Calculated properties

## C14H10MnN6Ni (space group C2/m, No. 12)
r²SCAN+rVV10 and HSE06 results
remark: has imaginary modes
static dielectric constant: 4

## MgFeP4O12 (space group C2/c, No. 15)
r²SCAN+U and HSE06 results
static dielectric constant: 6

## BaAgCuS2 (space group Cmme, No. 67)
r2SCAN results
static dielectric constant: 19

## TmWO4Cl (space group P-1, No. 2)
r2SCAN results
static dielectric constant: 8

## EuMg2Sb2 (space group P-3m1, No. 164)
PBEsol+U results
static dielectric constant: 17

## Y2CoPdO6 (space group P21/c)
r²SCAN+U and HSE06 results
static dielectric constant: 16

## CaAgPO4 (space group Cmcm, No. 63)
r2SCAN results
static dielectric constant: 9

## CuMgMn3O8 (space group Cm)
r²SCAN+U and HSE06 results
static dielectric constant: 12

## Mg2TeSe (space group Cm)
r²SCAN and r²SCAN+rVV10 results
static dielectric constant: 7

## Mn2VO5 (space group C2/c, No. 15)
r²SCAN+U and HSE06 results
static dielectric constant: 15

## LiH3As2O7 (space group C2/m, No. 12)
r2SCAN results
static dielectric constant: 6

## KIO2F2 (space group Pca2_1, No. 29)
r2SCAN results
static dielectric constant: 6

## Sr2Bi2Se5 (space group P-3m1, No. 164)
r²SCAN and r²SCAN+rVV10 results
static dielectric constant: 31

## ZnCl2 (space group Pna21)
r²SCAN and r²SCAN+rVV10 results
static dielectric constant: 5

## SrCuAs2O7 (space group P2_1/c, No. 14)
r²SCAN and HSE06 results
static dielectric constant: 8

## NaFe(SO4)F·2H2O (space group P2_1/m, No. 11)
r²SCAN+U and HSE06 results
static dielectric constant: 8

## BaZrGeO5 (space group C2/c, No. 15)
r2SCAN results
static dielectric constant: 20

## PdO2 (space group Pnnm, No. 58)
r2SCAN results
static dielectric constant: 23

## In7S10 (space group R32)
r²SCAN and r²SCAN+rVV10 results
static dielectric constant: 11

## Ba2La2NiTe2O12 (space group R-3, No. 148)
r²SCAN+U and HSE06 results
static dielectric constant: 16

## Ag2BiScS4 (space group P2/m)
r2SCAN results
static dielectric constant: 59

## CaB3O4(OH)3 (space group P2_1/c, No. 14)
r2SCAN results
static dielectric constant: 6

## NH4V(HPO3)2 (space group Cmc2_1, No. 36)
r²SCAN+U+rVV10 and HSE06 results
static dielectric constant: 7

## double perovskite LiSm2OsO6
r²SCAN and HSE06 results
static dielectric constant: 18

## Cs2PtH4 (space group P4_2/mnm, No. 136)
r2SCAN results
static dielectric constant: 6

## Ba3BPS7 (space group Pnma, No. 62)
r²SCAN and r²SCAN+rVV10 results
static dielectric constant: 11

## SbSBr (space group Pnma)
r²SCAN and r²SCAN+rVV10 results
static dielectric constant: 99

## krausite (KFe(SO4)2·H2O)
r²SCAN+U and HSE06 results
static dielectric constant: 7

## BaInAlTe4 (space group P4/nbm, No. 125)
r²SCAN and r²SCAN+rVV10 results
static dielectric constant: 10

## Mg5TeSe4 (space group I-4m2, No. 119)
r²SCAN and r²SCAN+rVV10 results
static dielectric constant: 7

## HgCdO2 (space group C2/m, No. 12)
r2SCAN results
static dielectric constant: 9

## MnSnRuO6 (space group P4_2nm, No. 102)
PBEsol+U results
static dielectric constant: 18